Simulation summary

vdW-DF-cx gives the P_In (q = 0) defect (site 4 of 7) in ordered In0.875Al0.125P0.125As0.875 (Pmm2, no. 25) (32-atom cell) a computed energy of the lowest unoccupied state relative to the highest occupied state of 0.000 eV.
DFT (PBEsol) gives the I_Te defect in BiLaTe (P4/nmm, no. 129) (1 in 8) a computed energy of the lowest unoccupied state relative to the highest occupied state of 0.000 eV.
hybrid DFT (HSE06) gives CGe7 (Imm2, no. 44) a computed energy of the lowest unoccupied state relative to the highest occupied state of 0.026 eV.
DFT (PBEsol) predicts that MgS4Ta2 (Imm2, no. 44) has a computed energy of the lowest unoccupied state relative to the highest occupied state of 0.092 eV.